At the r²SCAN level, Pt₆CoTi in P4/mmm, no. 123 shows a real relative permittivity (n² − k²) at 633 nm of 4.8 and an imaginary part of the dielectric function at 633 nm of 43.